Pd5Au2Cu (space group I4/mmm); r²SCAN+SOC; D(E) averaged from about 0.4 eV below to about 0.4 eV above EF 0.967 states/eV per atom
Y5Si3 (space group P63/mcm), Pd substituting for Y (8-fold site), 10% Pd; LDA; D(E) averaged from about 0.4 eV below to about 0.4 eV above EF 0.705 states/eV per atom
Mn₆B₂Si (space group Immm, #71); PBEsol; D(E) averaged from about 0.4 eV below to about 0.4 eV above EF 1.099 states/eV per atom
Sc₄Si₃Ge (space group Cm, #8); r2SCAN; D(E) averaged from about 0.4 eV below to about 0.4 eV above EF 0.486 states/eV per atom; ScSi–ScGe mixing energy (Cmcm endmembers as reference) 4.687 meV/atom
Al₄Au₄Ba₃ (space group I4̄2m, #121), neutral Al self-interstitial (Alᵢ), 33-atom supercell; HSE06; D(E) averaged from about 0.4 eV below to about 0.4 eV above EF 0.431 states/eV per atom
Zr4CoNi3 (space group Pmm2); r²SCAN+SOC; D(E) averaged from about 0.4 eV below to about 0.4 eV above EF 0.718 states/eV per atom
FeSr₃N₃ (space group P6₃/m, #176), neutral Li interstitial defect (Liᵢ), 28-atom supercell; WC; D(E) averaged from about 0.4 eV below to about 0.4 eV above EF 0.363 states/eV per atom; total magnetization of the cell 0.003 Bohr magnetons; maximum local spin moment 1.983 Bohr magnetons
Sn₂In₂AuSb (space group R3̄m, #166); MS-B86bl (remark: doubtful); D(E) averaged from about 0.4 eV below to about 0.4 eV above EF 0.492 states/eV per atom
GaMoNbTi (space group P4mm, #99), neutral Nb-on-Ti antisite (Nb(Ti)), 32-atom supercell; HSE06; D(E) averaged from about 0.4 eV below to about 0.4 eV above EF 0.344 states/eV per atom
ScY₂MgC (space group P4/mmm, #123); HSE06; D(E) averaged from about 0.4 eV below to about 0.4 eV above EF 0.655 states/eV per atom
Ruddlesden-Popper Cu₂K₃F₇, neutral F vacancy (V(F)) (site 3 of 3), 24-atom supercell; r2SCAN; D(E) averaged from about 0.4 eV below to about 0.4 eV above EF 0.163 states/eV per atom; spin polarization near EF -99.07 %; total magnetization of the cell 3 Bohr magnetons; maximum local spin moment 0.653 Bohr magnetons
NbSi₇C₈ (space group P4̄m2, #115), Ge substituting for Si (Ge(Si)) (site 3 of 3), substituted fraction x = 1/14; r2SCAN; D(E) averaged from about 0.4 eV below to about 0.4 eV above EF 0.263 states/eV per atom
PtAu2 (space group I4/mmm), Fe substituting for Pt, 1 in 9; BLYP (remark: doubtful); D(E) averaged from about 0.4 eV below to about 0.4 eV above EF 0.515 states/eV per atom; total magnetization of the cell 3.631 Bohr magnetons
AuNiV₂ (space group P4/mmm, #123), neutral vanadium-on-Au antisite, 32-atom supercell; HSE06; D(E) averaged from about 0.4 eV below to about 0.4 eV above EF 0.658 states/eV per atom
Sc₇Ge₂Te₂ (space group Imm2, #44), neutral Te-on-Ge antisite (Te(Ge)), 33-atom supercell; HSE06; D(E) averaged from about 0.4 eV below to about 0.4 eV above EF 0.608 states/eV per atom
PtBa₂Si (space group R3m, #160), neutral Pt-on-Si antisite (Pt(Si)), 28-atom supercell; r²SCAN+SOC; D(E) averaged from about 0.4 eV below to about 0.4 eV above EF 0.763 states/eV per atom